Simulation summary

compound; symmetry; functional; result
ScPt2Si; Cmcm; the Boltzmann equation for a metal (on r2SCAN's electron-phonon coupling, with PBEsol's spin-orbit correction); "electron mean free path λ at 300 K (r2SCAN, with any SOC correction) 8.1 nm; intrinsic (phonon-limited) resistivity ρ_e-ph at T = 300 K (r²SCAN plus SOC correction, if any) 33.35 μΩ·cm; 300 K resistivity of 8-nm-wide square nanowires from r2SCAN, corrected for spin-orbit interaction where applicable 32.5 μΩ·cm; Drude relaxation time at 300 K 11.7 fs; resistivity along the most resistive direction divided by that along the least resistive (r²SCAN, any spin-orbit correction included) 3.21; lowest principal value of ρ_e-ph at 300 K from r2SCAN with any correction for spin-orbit interaction 20.42 μΩ·cm"
Sm3Mg2In; P-3m1; phonons alone in r2SCAN, at 300 K; "electron mean free path λ at 300 K (r2SCAN, with any SOC correction) 1.8 nm; intrinsic (phonon-limited) resistivity ρ_e-ph at T = 300 K (r²SCAN plus SOC correction, if any) 148.42 μΩ·cm"
Ti3Os2Zn; P4/mmm; the Boltzmann equation for a metal (on r2SCAN's electron-phonon coupling, with PBEsol's spin-orbit correction); "electron mean free path λ at 300 K (r2SCAN, with any SOC correction) 45.8 nm; phonon-limited electrical resistivity at 300 K 17.30 μΩ·cm; 300 K resistivity of 8-nm-wide square nanowires from r2SCAN, corrected for spin-orbit interaction where applicable 73.4 μΩ·cm; electron transport relaxation time τ_tr at 300 K (Drude model, r2SCAN, incl. any SOC correction) 84.6 fs; resistivity along the most resistive direction divided by that along the least resistive (r²SCAN, any spin-orbit correction included) 1.06; lowest principal value of ρ_e-ph at 300 K from r2SCAN with any correction for spin-orbit interaction 16.69 μΩ·cm"
Zr5As2Te4; R-3m; the Boltzmann equation for a metal (on r2SCAN's electron-phonon coupling, with PBEsol's spin-orbit correction); "electron mean free path λ at 300 K (r2SCAN, with any SOC correction) 4.6 nm; phonon-limited electrical resistivity at 300 K 136.09 μΩ·cm; 300 K resistivity of 8-nm-wide square nanowires from r2SCAN, corrected for spin-orbit interaction where applicable 129.5 μΩ·cm; electron transport relaxation time τ_tr at 300 K (Drude model, r2SCAN, incl. any SOC correction) 9.7 fs; resistivity along the most resistive direction divided by that along the least resistive (r²SCAN, any spin-orbit correction included) 7.50; lowest principal value of ρ_e-ph at 300 K from r2SCAN with any correction for spin-orbit interaction 96.78 μΩ·cm"